{"compound": "sodium zinc manganese oxide Na₂ZnMn₂O₆", "space_group": "No. 12", "method": "r²SCAN+U", "mean Bader charge (Na) [e]": 0.88, "mean Bader charge (Zn) [e]": 1.34, "mean Bader charge (Mn) [e]": 1.98, "mean Bader charge (O) [e]": -1.18}
{"compound": "cerium iron germanide CeFeGe₃", "space_group": "No. 107", "method": "DFT-r2SCAN", "interband ε2 (3 eV)": 17, "interband ε2 (5 eV)": 13}
{"compound": "rubidium sodium magnesium antimonide RbNaMg₂Sb₂", "space_group": "No. 99", "method": "r²SCAN+rVV10 shifted to the HSE06 gap", "refractive index at 589 nm (across c)": 3.31, "refractive index at 589 nm (along c)": 3.40}
{"compound": "ordered Ta₀.₈Nb₀.₂Mo", "space_group": "No. 123", "method": "DFT-r2SCAN", "mean Bader charge (Ta) [e]": 0.56, "mean Bader charge (Nb) [e]": 0.58, "mean Bader charge (Mo) [e]": -0.56}